Calculated properties

Compound & Space group & Theory & Remark & E_mix (ref. In₃Sn and Mg₃Sn, both Cmmm) [meV atom⁻¹] \\
\hline
In2 Mg1 Sn1 & Cmmm, #65 & revPBE & doubtful: it includes the strain energy of another functional's geometry & -10.70 \\